hydroxylated monoclinic HfO2(-111), with 2.3 terminal OH and 2.3 bridging OH per nm², N atom (in C6H15HfN2; bonded to 2 C and Hf, and to Hf of the surface; N-C 1.46 to 1.49 Å, N-Hf 2.15 Å, N-surface Hf 2.27 Å) of the adsorbed product of the step O-Hf(NEtMe)3* → O-Hf(NEtMe)(NMeCHMe)* + HNEtMe (earlier: Hf(NEtMe)4 binds at O-H and loses NEtMe as HNEtMe), coverage 0.76 per nm² by HSE06 ΔSCF on r2SCAN+rVV10 geometries (remark: its lab check passed, but had no case like this; the product may have lower forms) -> N 1s binding energy (referenced to the vacuum level of the adsorbate-free surface, calibrated to one measured line) 402.80 eV
amorphous Si3N4 with NH2 and NH surface densities of 4.3 and 4.3 nm⁻², respectively, surface N atom (bonded to 2 H and Si, and to Hf of the adsorbate; donating an H bond to N; level with the adsorbate-free surface's top heavy atom) beside the adsorbed product of the step N-H* + HfCl4 → N-HfCl3* + HCl, adsorbed at an areal density of 0.86/nm² by r2SCAN ΔSCF on r2SCAN+rVV10 geometries (remark: its lab check passed, but had no case like this; one small patch, and a learned potential made the glass; the surface is metastable, as it has a lower form; the product may have lower forms) -> N 1s binding energy (referenced to the vacuum level of the adsorbate-free surface, calibrated to one measured line) 403.28 eV, EB(N 1s) − EB(substrate N 1s) 2.26 eV, initial-state component of the N 1s binding energy shift with respect to the substrate line 1.55 eV, relaxation contribution to the N 1s chemical shift with respect to the substrate peak 0.71 eV